DFT results

crystal  space group  method  density of states within about 0.4 eV of the Fermi level [states/eV per atom]
Ta5Rh intermetallic  #65  r²SCAN  0.746